DFT results

Crystal & Symmetry & Theory & Result \\
\hline
NbSe2Cl2 & P-1 & r2SCAN+rVV10 & maximum eigenvalue of the hole effective-mass tensor 10.15 m0; splitting between the top two valence bands at the VBM 1.12 eV; smallest splitting between the lowest and next conduction bands near the conduction band minimum 0.63 eV; minimum VB1–VB2 splitting over states near the VBM 0.80 eV; lightest in-plane electron effective mass 0.68 m0; intralayer anisotropy factor of me* (largest/smallest) 10.3 \\
AgCs₂PBr₆ & Fm3̄m, cubic & r2SCAN+rVV10 & maximum eigenvalue of the hole effective-mass tensor 0.35 m0; splitting between the top two valence bands at the VBM 1.13 eV; smallest splitting between the lowest and next conduction bands near the conduction band minimum 2.37 eV; minimum VB1–VB2 splitting over states near the VBM 1.03 eV; heaviest directional mass among electrons and holes 0.35 m0; max(m*_DOS,e, m*_DOS,h) 1.02 m0 \\
Cd₅Te₄I₂ & Cm, monoclinic & r2SCAN meta-GGA & maximum eigenvalue of the hole effective-mass tensor 2.54 m0; splitting between the top two valence bands at the VBM 0.07 eV; smallest splitting between the lowest and next conduction bands near the conduction band minimum 0.76 eV; minimum VB1–VB2 splitting over states near the VBM 0.00 eV \\
ScAuK₂I₆ & P4/mmm, tetragonal & r2SCAN+rVV10 & maximum eigenvalue of the hole effective-mass tensor 1.37 m0; splitting between the top two valence bands at the VBM 0.75 eV; smallest splitting between the lowest and next conduction bands near the conduction band minimum 0.75 eV; minimum VB1–VB2 splitting over states near the VBM 0.64 eV \\